Calculated properties

When CaZnAl₄ (#216) is calculated with DFT (LDA), the mean density of states in a window of roughly ±0.2 eV centred on E_F is 0.466 states/eV per atom. When Ba4As2HBr (R-3m) (-1.5% biaxial strain in the (0001) plane) is calculated with DFT-PBEsol (remark: doubtful), the direction-averaged optical dielectric constant is 7.154 and the isotropically averaged refractive index n(λ → ∞) is 2.675. When Ir2Bi2SeS (P21) is calculated with DFT-PBEsol, the bulk modulus K is 140 GPa. When CoPdNi2 (R3m) (-1.2% biaxial strain in the (0001) plane) is calculated with DFT-HSE06, the magnetization M is 1.01 μB per atom.